DFT results

## ordered Hf0.5Zr0.5S0.5Se1.5 [Cm], nanosheet, 1 layer
r²SCAN+D3(BJ) results
calculated min. direct gap: 0.997 eV

## Rh3Ni2 [I4/mmm], neutral Ni vacancy, 25-atom cell
DFT (r2SCAN) results
mean outward displacement of first-shell atoms from the defect site: -0.022 Å
maximum host-atom displacement: 0.041 Å

## Ba2Ti2O5 [P4/mmm], neutral Ba vacancy (8-fold site), 36-atom cell
SCAN+rVV10 results
DOS within ~0.4 eV of E_F: 0.380 states/eV per atom

## BaRh3Ge2 [Imma], Ga substituting for Ge, 1 in 12
DFT (r2SCAN) results
substitution energy: 0.13 eV

## BeHgZn3Te5 [Imm2], (100) surface, 4.3 Å film
DFT (r2SCAN) results
valence band maximum below the vacuum level: 5.20 eV

## Ta3Si5C8 [Pm], neutral carbon monovacancy (V_C) (site 8 of 8), 32-atom cell, from the pure elements
DFT (r2SCAN) results
defect formation energy: 1.06 eV

## GaAlPAs [P3m1], Ge substituting for P, 1 in 9
DFT-PBEsol results
remark: doubtful
total magnetization of the cell: 0.120 μB
max. atomic spin moment m_s: 0.009 μB

## MoCa3O6 [R-3], tantalum substitutional on molybdenum (Ta_Mo) (site 2 of 2), 1 in 4
r²SCAN+rVV10 results
total magnetization of the cell: 1 μB
max. atomic spin moment m_s: 0.126 μB

## MnCoZn2 [P4mm]
SOGGA results
DOS within ~0.4 eV of E_F: 0.741 states/eV per atom
near-E_F spin polarization: -14.69 %
max. atomic spin moment m_s: 2.963 μB

## Cd4GeSe6 [Cc], lithium substitutional on cadmium (Li_Cd) (site 2 of 4), 1 in 16
PET-OMat-S (machine-learned potential) results
substitution energy: -0.52 eV

## BiTaLi2O6 [R3], molybdenum substitutional on tantalum (Mo_Ta), 1 in 7
DFT-PBEsol results
calculated max. energy gap near E_F: 1.432 eV
calculated occupied-unoccupied gap: 0.000 eV

## ordered Mg0.5Hg0.5O [R-3m], calcium substitutional on magnesium (Ca_Mg), 1 in 13
DFT-PBEsol results
substitution energy: -0.63 eV

## (110) Ni2PtCo3 surface [C2/m], 9.7 Å film
HSE12s results
calculated energy band gap: 0.00 eV

## In2TeS4 [I4/m], neutral Te vacancy, 28-atom cell, from the pure elements
DFT (r2SCAN) results
defect formation energy: 2.29 eV

## Al4Pt2TaTi [Pmm2], neutral interstitial carbon atom (C_i), 32-atom cell, from the pure elements
DFT-PBEsol results
defect formation energy: 0.48 eV

## MgFe2MnN [P4/mmm]
DFT (r2SCAN) results
incompressibility: 151 GPa

## Ni3RuSi4 [R3], antimony substitutional on silicon (Sb_Si) (next to 6 Ni, 1 Ru and 6 Si), 1 in 16
r²SCAN+SOC results
DOS within ~0.4 eV of E_F: 0.295 states/eV per atom

## 1T-platinum disulphide, bismuth substitutional on platinum (Bi_Pt), 1 in 9
hybrid DFT (HSE06) results
remark: doubtful
calculated max. energy gap near E_F: 0.590 eV
experiment: undoped PtS2 (P-3m1): band gap 0.95 eV

## MgC2 [P42/mnm], Se substituting for C, 1 in 32
evGW0@r²SCAN results
calculated occupied-unoccupied gap: 1.967 eV

## (100) RhRuSrP2 surface [I-4m2], 7.9 Å film
DFT (r2SCAN) results
DOS within ~0.2 eV of E_F: 0.453 states/eV per atom

## In5AuLa [P4/mmm], aluminum substitutional on indium (Al_In) (12-fold site), 1 in 20
HSEsol results
DOS within ~0.4 eV of E_F: 0.371 states/eV per atom

## La2Ir4CuAs3 [P-4m2]
N12 results
DOS within ~0.4 eV of E_F: 0.506 states/eV per atom

## La6AgIn5 [Cmmm], (100) surface, 8.2 Å film
DFT (r2SCAN) results
DOS within ~0.2 eV of E_F: 1.187 states/eV per atom

## ZrAuAl2 [P4/mmm], Hg substituting for Al, 1 in 16
MACE-MPA-0 (machine-learned potential) results
substitution energy: 0.99 eV

## Pt3TiSi6 [P3m1]
MACE-MPA-0 (machine-learned potential) results
V/N: 16.3 A^3/atom

## Bi2CaO4 [C2/m]
DFT (LDA) results
remark: doubtful: it includes the strain energy of another functional's geometry
formation energy from the elements: -2.05 eV per atom

## Tl5Br4I [I4/mmm], (110) surface, 13.3 Å film
BEEF-vdW results
remark: doubtful: it includes the strain energy of another functional's geometry
surface energy: 0.10 J/m^2

## Rb4Cd4O2Se3S [P1]
DFT (r2SCAN) results
V/N: 26.9 A^3/atom

## AuPdPt2Ba6 [R3], copper substitutional on platinum (Cu_Pt) (site 1 of 2), 1 in 6
hybrid DFT (HSE06) results
DOS within ~0.4 eV of E_F: 0.531 states/eV per atom

## (10-11) Pt4Rh surface [R-3m], 9.5 Å film
hybrid DFT (HSE06) results
work function: 5.50 eV

## Ti8C4NO3 [R-3m]
SevenNet-l3i5 (machine-learned potential) results
arithmetic mean of the Voigt and Reuss shear moduli: 109.2 GPa
Young's modulus E in the Hill approximation: 279.9 GPa
elastic stiffness constant C11: 369.9 GPa
elastic stiffness constant C12: 151.5 GPa
elastic stiffness constant C13: 130.1 GPa
elastic stiffness constant C33: 360.8 GPa

## TaSi2 (tantalum disilicide) [P3_212], bismuth substitutional on silicon (Bi_Si), 1 in 18
DFT (r2SCAN) results
DOS within ~0.4 eV of E_F: 0.284 states/eV per atom